Computed values

Q: What does rev-vdW-DF2//r2SCAN+rVV10 give for the removal of one surface atom as Pd(g) on Cl/Pd(110) with 14.0 Cl atoms nm⁻² adsorbed on the originally clean surface (0.86 nm² cell) (remark: not checked against measurements; a rebuilt layer, which a real surface needn't reach; an upper bound; its electronic state is in doubt; r2SCAN+rVV10's magnetism here may be an artefact)?
A: The removal energy (at the easiest site found, with any ligands taken from the surface) is 4.49 eV.

Q: What does r2SCAN molecular dynamics give for a primary knock-on oxygen atom in HfO2 (monoclinic baddeleyite structure, axes a < b < c, β = 99°, bonded to 3 Hf, 192-atom cell at 0 K, kicked about 3° off the line of one of its bonds, away from that neighbour, 33° from pointing at a bonded neighbour, 112° from the c axis, on a line that passes 1.0 Å from the O atom 2.3 Å ahead, one trajectory after a recoil of 29.7 eV)?
A: The time of the highest potential energy is 80.0 fs, the distance of the struck atom from its site (at the highest potential energy) is 3.76 Å, the closest Hf-Hf approach in the cell is 2.98 Å, the closest Hf-O approach in the cell is 1.39 Å and the closest O-O approach in the cell is 1.43 Å.

Q: What does DD-PBE0 on HSE06 geometries give for the point defect Cd_Si in Si (charge +1, spin 3/2, about Td symmetry, nucleus: Si with 4 Si at 2.35 to 2.36 Å, 9.73 Å from the atom with the most spin, mean of 12 alike) (remark: the isotropic part lacks core polarization)?
A: The isotropic ²⁹Si hyperfine coupling a is -0.27 MHz and the axial ²⁹Si hyperfine coupling b (A∥ = a + 2b) is -0.51 MHz.

Q: What does HSE06 on r2SCAN geometries give for an O atom (bonded to 2 Ga and 1 Zn; 3.85 Å from the defect) at an O vacancy holding two H (charge 0; as two H on metals; the missing O was bonded to 3 Ga; nearest metals Ga at 1.9 Å, Ga at 2.0 Å, Ga at 2.4 Å, Ga at 3.3 Å and Ga at 3.4 Å) in amorphous Ga-Zn oxide (Ga:Zn = 2:1) (remark: such values missed their lab check; a learned potential made the glass)?
A: The quadrupole coupling C_Q of ¹⁷O is 4.54 MHz.

Task: estimate the LDA result for Sc-doped wurtzite AlN with Sc on 25% of cation sites ((0001) film at -1% biaxial strain, one quasi-random Al36Sc12N48 cell, single domain) (remark: not checked against measurements).
Answer: piezoelectric constant d33,f of a clamped film (along its normal) 8.34 pm/V

Task: estimate the r2SCAN+rVV10 result for an N atom (in C2H10HfN3; bonded to 2 C and Hf; accepting an H bond from N) of the adsorbed product of the step N-Hf(NH2)(NMe2)2* + NH3 → N-Hf(NH2)2(NMe2)* + HNMe2 (earlier: Hf(NMe2)4 binds at N-H and loses NMe2 as HNMe2, then NH3 replaces the grafted group's NMe2 with NH2, releasing HNMe2) on NH2/NH-terminated β-Si3N4(0001) with 6.0 NH2 nm⁻² and 6.0 NH nm⁻² (coverage 0.67 per nm²) (remark: the product may have lower forms).
Answer: bond length N-C 1.45 Å, bond length N-Hf 2.06 Å, hydrogen-bond length from H to its acceptor (accepted from N) 2.36 Å and height above the adsorbate-free surface's top heavy atom 2.1 Å

Q: What does ωB97M-V//ωB97X-D3(BJ) give for the gas-phase dissociative electron attachment e⁻ + Ru(allyl)(CO)2 → Ru(CO)2 + allyl⁻ (remark: not checked against measurements)?
A: The thermochemical threshold energy at 0 K is 2.74 eV.

Q: What does optB88-vdW//rev-vdW-DF2 give for the reaction cyclo[CCH(O)CH2CH2CCHCHCH]* + O* → cyclo[C(O)CCHCHCHCCH2CH2]* + OH* on Rh(211) (remark: the same calculation in rev-vdW-DF2 missed its lab check)?
A: The activation barrier from the separately adsorbed reactants is 1.22 eV.

Q: What does ωB97M-V//ωB97X-D3(BJ) give for the gas-phase ion-pair formation e⁻ + Ir(MeCp)2 → Ir(MeCp)⁺ + MeCp⁻ + e⁻ (remark: not checked against measurements)?
A: The thermochemical threshold energy at 0 K is 9.22 eV.

Q: What does r2SCAN+rVV10 give for a polar o-phase (Pca21) ZrO2 (100) film with 6 layers of metal ions and vacuum on both sides (polar axis c, with 1 × (O replaced by NH) on each face per 26 Å² cell) (remark: not checked against measurements)?
A: The surface stress along the cell's 5.06 Å edge (positive if tensile) is -0.23 N/m, the surface stress perpendicular to the cell's 5.06 Å edge (positive if tensile) is 0.08 N/m and the magnitude of the shear surface stress along the cell's 5.06 Å edge is 5.25 N/m.

Q: What does r2SCAN+rVV10 give for one Rh atom on free-standing monolayer 1T-TiS2 with two S vacancies, one in each face and as close as they can be (where it lands) (remark: the spin state depends on the k-mesh)?
A: The Hirshfeld moment of Rh is 0.00 μB and the net spin moment is 0 μB.

Q: What does r2SCAN give for a random zinc-blende Zn0.5Cd0.5Se alloy?
A: The lattice constant a is 5.896 Å, the mean Cd-Se bond length is 2.641 Å and the mean Se-Zn bond length is 2.472 Å.

Task: estimate the r2SCAN+rVV10 result for an anatase TiO2 supercell of 8 formula units with 1 Pb and 2 Ta substituting for Ti (lowest arrangement found, stress-free, space group P2) (remark: not checked against measurements).
Answer: share of O in the valence band edge 0.75, share of Pb in the valence band edge 0.21 and share of Ti in the conduction band edge 0.93

Task: estimate the r2SCAN-D4//ωB97X-D3(BJ) result for the gas-phase EI fragmentation pathway ZnH(NH2) + e⁻ → Zn(NH2) + H⁺ + 2e⁻ (remark: not checked against measurements).
Answer: thermochemical threshold energy at 0 K 17.00 eV

Q: What does B2GP-PLYP-D3(BJ)//ωB97X-D3(BJ) give for the electron-induced heterolytic cleavage RuH2Cl2 → RuHCl2⁺ + H⁻ in the gas phase (remark: not checked against measurements)?
A: The thermochemical threshold energy at 0 K is 11.46 eV.

Task: estimate the HISS result for a substitutional nitrogen impurity (N_O) in an amorphous oxide of In and Zn in the atomic ratio 2:1 (at an O site originally bonded to Zn at 2.09 Å, In at 2.15 Å, In at 2.17 Å, In at 2.21 Å, Fermi level at the conduction band minimum, against ½N2 and ½O2) (remark: a learned potential made the glass; not checked against measurements, and a related check on crystals missed; a single hole may be bound too weakly; one site in one model).
Answer: formation energy (charge 0) 4.75 eV